Simulation summary

Within r2SCAN, the (110) surface of Nb3W2Mo (P4mm) (9.0 Å film) is found to have an average distance from each atom to its closest neighbor of 2.691 angstrom, a film thickness (nucleus to nucleus) of 6.855 angstrom and a shortest interatomic contact of 2.622 angstrom.
Bf-TiB(100) (9.8 Å film) was studied in r2SCAN, where its average distance from each atom to its closest neighbor equals 2.038 angstrom, its film thickness (nucleus to nucleus) equals 8.102 angstrom and its shortest interatomic contact equals 1.730 angstrom.
Al$_3$CuIr$_2$Ru$_2$(10$\bar{1}$0) (R$\bar{3}$m) (6.1 Å film) was studied in PBEsol, where its average distance from each atom to its closest neighbor equals 2.483 angstrom, its film thickness (nucleus to nucleus) equals 5.030 angstrom and its shortest interatomic contact equals 2.352 angstrom.
Within PBEsol, BeCsF$_3$(001) (P2$_1$2$_1$2$_1$) (6.5 Å film) is found to have an average distance from each atom to its closest neighbor of 1.823 angstrom, a film thickness (nucleus to nucleus) of 3.949 angstrom and a shortest interatomic contact of 1.511 angstrom.
Within r2SCAN, the (100) surface of NiZrGeAs (P4/nmm) (5.6 Å film) is found to have an average distance from each atom to its closest neighbor of 2.498 angstrom, a film thickness (nucleus to nucleus) of 4.164 angstrom and a shortest interatomic contact of 2.283 angstrom.
YSr$_2$SbO$_6$(010) (P2$_1$/c) (11.7 Å film) was studied in HSE06, where its average distance from each atom to its closest neighbor equals 2.080 angstrom, its film thickness (nucleus to nucleus) equals 10.76 angstrom and its shortest interatomic contact equals 1.893 angstrom.
Within r2SCAN, ZnCoZr(10$\bar{1}$0) (P$\bar{6}$2m) (11.7 Å film) is found to have an average distance from each atom to its closest neighbor of 2.497 angstrom, a film thickness (nucleus to nucleus) of 10.18 angstrom and a shortest interatomic contact of 2.416 angstrom.
Al$_3$La$_3$Si(010) (Imm2) (11.0 Å film) was studied in r2SCAN, where its average distance from each atom to its closest neighbor equals 2.800 angstrom, its film thickness (nucleus to nucleus) equals 9.011 angstrom and its shortest interatomic contact equals 2.471 angstrom.
Within r2SCAN, AuPt$_2$Ca$_3$(100) (Cmmm) (9.8 Å film) is found to have an average distance from each atom to its closest neighbor of 2.946 angstrom, a film thickness (nucleus to nucleus) of 7.760 angstrom and a shortest interatomic contact of 2.894 angstrom.
The (11-20) surface of Al2WO6 (P-31m) (4.8 Å film) was studied in HSE06, where its average distance from each atom to its closest neighbor equals 1.753 angstrom, its film thickness (nucleus to nucleus) equals 4.138 angstrom and its shortest interatomic contact equals 1.699 angstrom.
Sn$_3$Ru$_4$Sc(100) (I4/mmm) (11.2 Å film) was studied in r2SCAN, where its average distance from each atom to its closest neighbor equals 2.689 angstrom, its film thickness (nucleus to nucleus) equals 9.435 angstrom and its shortest interatomic contact equals 2.599 angstrom.
Within PBEsol, a slab cut parallel to the (100) plane of NiPdP (about 14 Å thick (on the ordered crystal's own axes), with Mn for the outermost Ni) is found to have an average distance from each atom to its closest neighbor of 2.274 angstrom, a separation of the outermost nuclei along the surface normal of 12.89 angstrom and a d$_{NN}$ between a substituted site and the rest of the film of 2.257 angstrom.
SnRhLu(10$\bar{1}$0) (P$\bar{6}$2m) (13.0 Å film) was studied in r2SCAN, where its average distance from each atom to its closest neighbor equals 2.756 angstrom, its film thickness (nucleus to nucleus) equals 11.32 angstrom and its shortest interatomic contact equals 2.684 angstrom.
Within r2SCAN, Ba$_2$N$_2$F(010) (C2/c) (6.2 Å film) is found to have an average distance from each atom to its closest neighbor of 2.079 angstrom, a film thickness (nucleus to nucleus) of 4.810 angstrom and a shortest interatomic contact of 1.248 angstrom.
Within PBEsol, a slab cut parallel to the (100) plane of PtZr$_2$Si$_2$Ge (about 8 Å thick (on the ordered crystal's own axes), with Sn for the outermost Ge) is found to have an average distance from each atom to its closest neighbor of 2.562 angstrom, a separation of the outermost nuclei along the surface normal of 7.288 angstrom and a d$_{NN}$ between a substituted site and the rest of the film of 2.741 angstrom.
Within r2SCAN, the (110) surface of AgSnSb (F-43m) (4.8 Å film) is found to have an average distance from each atom to its closest neighbor of 2.795 angstrom, a film thickness (nucleus to nucleus) of 2.666 angstrom and a shortest interatomic contact of 2.790 angstrom.